With rev-vdW-DF2, we obtain for rhombohedral S in R-3, #148 ((0001)-plane biaxial strain: +2.25%, cell clamped out of plane) a harmonic average of the effective mass of holes over crystal directions of 2.256 mₑ, an E_strained − E_unstrained of 1.728 meV atom⁻¹ and a half-trace of the in-plane stress tensor (compression negative) of 0.820 GPa.

Calculations on C4H12I4N2 in P-1, #2 with r²SCAN+D3(BJ) yield a harmonic average of the effective mass of holes over crystal directions of 1.363 mₑ.

With DFT (PBEsol), we obtain for BeMgO2 in I-42d, #122 a harmonic average of the effective mass of holes over crystal directions of 1.047 mₑ.

Calculations on TeZn (under +3.38% shear between [110] and [001]) with DFT (PBEsol) yield a harmonic average of the effective mass of holes over crystal directions of 0.195 mₑ, an E_strained − E_unstrained of 3.211 meV atom⁻¹ and a shear stress component of 1.088 GPa. Experiment gives unstrained TeZn (zinc blende, F-43m) a hole mass of 0.6 m_e (single value).

Calculations on C5H5ClIAs in P21/m (at 1 GPa) with r²SCAN+D3(BJ) (remark: doubtful) yield a harmonic average of the effective mass of holes over crystal directions of 2.575 mₑ.

Calculations on Cs2F4Mn in I4/mmm, #139 with DFT (LDA) (remark: not the ground state) yield a harmonic average of the effective mass of holes over crystal directions of 1.164 mₑ and a maximum site-projected spin moment of 4.527 μB.

With rev-vdW-DF2, we obtain for Bi4Pb4Se5Te5 in Pm, #6 a harmonic average of the effective mass of holes over crystal directions of 0.179 mₑ.

With DFT (r2SCAN), we obtain for Br2HTl in I4/mcm, #140 (under +3% shear between [110] and [001]) a harmonic average of the effective mass of holes over crystal directions of 0.606 mₑ, an E_strained − E_unstrained of 0.472 meV atom⁻¹ and a shear stress component of 0.181 GPa.

With DFT (LDA), we obtain for C8H12S4 in P-1 (at 4.5 GPa) a harmonic average of the effective mass of holes over crystal directions of 1.981 mₑ.

Calculations on F2Hg in Pnma, #62 with HLE17 (remark: doubtful) yield a harmonic average of the effective mass of holes over crystal directions of 5.911 mₑ.

Calculations on GaMnSi in Pnma, #62 with HSEsol (remark: doubtful) yield a harmonic average of the effective mass of holes over crystal directions of 1.095 mₑ.

With DFT (PBEsol), we obtain for Al3As4Ga4P3 in Imm2, #44 a harmonic average of the effective mass of holes over crystal directions of 0.217 mₑ.